AgZnInSe₃ (Cc, No. 9) by r2SCAN+rVV10 => calculated direct band gap 0.59 eV
NiTeO₃ (Pnma, No. 62) by HSE06 => calculated direct band gap 3.83 eV, density ρ 6.68 g/cm³, ΔE vs. competing phases 58 meV atom⁻¹
SrCdCl₄ (I4₁/a, No. 88) by HSE06 => calculated direct band gap 5.38 eV
Dy₂Mo₃O₁₂ (P-42₁m, No. 113) by r2SCANh (remark: 4f levels left out) => calculated direct band gap 4.89 eV, calculated band gap including spin-orbit coupling 4.86 eV
K₂Zn₆O₇ (Pnnm, No. 58), spin-paired calculation by r2SCAN => calculated direct band gap 1.37 eV
MgZn₄S₅ (I-4, No. 82) by HSE06 => calculated direct band gap 3.59 eV
BaAg₄Te₃ (P4/mmm, No. 123) by HSE06 => calculated direct band gap 1.05 eV
chalcopyrite CuAlSe2 (I-42d) by HSE06 => calculated direct band gap 2.33 eV [expt.: band gap = 2.67 eV (chalcopyrite, 298 K)]
K₄BeP₂ (R-3m, No. 166) by HSE06 => calculated direct band gap 1.86 eV
Mn₃Ta₂O₈ (I4₁/a, No. 88) by r2SCAN+U => calculated direct band gap 2.93 eV, calculated band gap including spin-orbit coupling 2.88 eV
LiGdO2 (Pnma) by HSE06 => calculated direct band gap 5.98 eV
KCuZrTe₃ (P2₁/m, No. 11) by HSE06 => calculated direct band gap 0.59 eV